Computed values

| Compound | Symmetry | System | Method | Calculated E_gap [eV] |
|---|---|---|---|---|
| Nb-W-Rh compound Nb6WRh | I4/mmm | (100) face, 4.6 Å thin film | HSE12 | 0.00 |